Simulation summary

Crystal	Symmetry	Method	Calculated width of the largest electronic gap close to EF [eV]	Calculated gap between the highest occupied and lowest unoccupied levels [eV]
CsInBr2	C2/c	DD-r2SCANH	4.037	4.037